Q: What does LDA give for Cr5 Fe3 Mn3 Si5 [R3m] (remark: doubtful)?
A: The net moment is 0.10 μB/atom.

Q: What does PBEsol give for the (11-20) surface of InSbSnS [R3m] (7.1 Å film)?
A: The ionization energy is 4.61 eV.

Q: What does PBEsol give for a neutral Ca interstitial in alpha-CaB2H8 [Fddd] (44-atom cell) (remark: doubtful)?
A: The net spin moment of the cell is 0.443 μB and the largest spin moment on one atom is 0.034 μB.

Q: What does HISS give for the (101) surface of TaPt4 [I4/m] (13.3 Å film)?
A: The work function is 5.01 eV.

Q: What does optB88-vdW give for Al2 Cu4 Sr3(110) surface [C2/m] (8.0 Å film)?
A: The density of states within about 0.2 eV of the Fermi level is 0.631 states/eV per atom.

Task: estimate the r²SCAN+SOC result for Ir2 Mo1(001) surface [I4<sub>1</sub>/amd] (5.8 Å film).
Answer: density of states within about 0.2 eV of the Fermi level 1.226 states/eV per atom

Task: estimate the HSE12s result for Ge6 Mo1 V2(001) surface [C222] (13.2 Å film) (remark: doubtful: it includes the strain energy of another functional's geometry).
Answer: surface energy 0.57 J/m2

Task: estimate the HSE06 result for Bi1 Se2 Ti1 [P-6m2].
Answer: density of states within about 0.2 eV of the Fermi level 0.207 states/eV per atom and largest spin moment on one atom 0.759 μB

Task: estimate the PBEsol result for Mo incorporated on the Cr sublattice in Cr1 Ir5 [Cmmm] (1 in 6).
Answer: density of states within about 0.4 eV of the Fermi level 0.850 states/eV per atom, spin polarisation near the Fermi level 13.78 %, net spin moment of the cell 3.914 μB and largest spin moment on one atom 1.139 μB

Task: estimate the SevenNet-l3i5 (machine-learned potential) result for Al1 Ni1 Pd1 Ti1 [F-43m].
Answer: elastic constant C11 146.2 GPa, elastic constant C12 148.0 GPa and elastic constant C44 51.15 GPa

Task: estimate the PBEsol result for a neutral Ni vacancy in Ni2AuIn [P4/mmm] (32-atom cell, from the pure elements).
Answer: defect formation energy 0.50 eV

Task: estimate the r2SCAN result for Ca3 In4 Ni4(001) surface [I-43m] (3.8 Å film).
Answer: work function 4.37 eV

Q: What does HISS give for a neutral vacancy on the Ta sublattice (site 5 of 5) in C1 N5 Ta5 W1 [Pm] (24-atom cell)?
A: The density of states within about 0.4 eV of the Fermi level is 0.189 states/eV per atom.

Q: What does r2SCAN give for the (10-10) surface of Mg3RuPd2Sn3 [P-62m] (13.1 Å film)?
A: The work function is 4.35 eV.

Task: estimate the HSE12s result for the (110) surface of Co3PtNi2 [C2/m] (9.7 Å film).
Answer: density of states within about 0.2 eV of the Fermi level 0.249 states/eV per atom and spin polarisation near the Fermi level -19.81 %

Task: estimate the HISS result for In incorporated on the Al sublattice in Al4 Cu1 Pd2 [P4/mmm] (1 in 16).
Answer: density of states within about 0.4 eV of the Fermi level 0.248 states/eV per atom

Task: estimate the SG4 result for Al1 Au2 Ca1(11-20) surface [R-3m] (6.7 Å film) (remark: doubtful).
Answer: density of states within about 0.2 eV of the Fermi level 0.402 states/eV per atom

Task: estimate the HSE06 result for the (10-10) surface of Sc6RhAs2 [P-62m] (6.3 Å film) (remark: doubtful: it includes the strain energy of another functional's geometry).
Answer: surface energy 0.92 J/m2

Task: estimate the PBEsol result for the (110) surface of HfZr2Zn3 [P4/mmm] (4.6 Å film).
Answer: work function 4.24 eV

Q: What does r2SCAN give for a sheet of Hf3Ti2S5Se5 [Cm] (1 layer)?
A: The electron affinity is 5.49 eV.

Task: estimate the PBEsol result for Au5Ag4Al [P4/mmm].
Answer: density of states within about 0.4 eV of the Fermi level 0.272 states/eV per atom

Task: estimate the r2SCAN result for neutral Cu on the Si site in Cu2 Mn1 S4 Si1 [I-42m] (32-atom cell).
Answer: net spin moment of the cell 17 μB and largest spin moment on one atom 4.291 μB

Task: estimate the rVV10 result for a neutral S vacancy (next to 2 Re and 1 V) in V2ReMoS8 [Pmm2] (24-atom cell).
Answer: density of states within about 0.4 eV of the Fermi level 0.437 states/eV per atom

Q: What does PBEsol give for Ge1 Mn6 Si3 [R3m]?
A: The density of states within about 0.4 eV of the Fermi level is 0.962 states/eV per atom, the spin polarisation near the Fermi level is 37.80 %, the largest spin moment on one atom is 0.994 μB and the energy of mixing from Mn3Ge2 and Mn3Si2 in the R-3m structure is -0.317 meV/atom.